DFT (r2SCAN) run on HfV6Sn2Ge4 in P6/mmm finished: energy relative to competing phases = 43 meV atom⁻¹, N(EF) = 0.47 per eV per atom
r2SCAN+rVV10 run on Tl2TeCl6 in P21/c finished: bulk modulus K = 19 GPa
r2SCAN+rVV10 run on Mg₃MnTe₄ in Pm, #6 finished: ρ = 4.00 g/cm^3, E_coh = 3.23 eV/atom
DFT (r2SCAN) run on double perovskite Sr₂FeOsO₆ finished: stabilisation energy of non-collinear magnetic order with respect to the lowest-energy collinear order = 0.0 meV per magnetic atom, noncollinear stabilization energy with the crystal structure held fixed = 0.0 meV per magnetic atom, noncoplanar energy gain ΔE vs. the lowest collinear or coplanar spin arrangement = 0.0 meV per magnetic atom, energy gain of the lowest magnetic state found (collinear or noncollinear) over the trial's own order = 0.0 meV per magnetic atom, net magnetization per magnetic atom after relaxation of the spin directions = 0.00 μB, magnetization allowing for noncollinear spins = 0.00 T